nickel chromium selenide (Ni₂CrSe₄) (Imma), element: Ni | r²SCAN, initial state alone | average Ni 2p3/2 binding energy in the initial-state approximation 852.94 eV | initial-state ΔE_B of Ni 2p3/2 (max − min over sites) 0.63 eV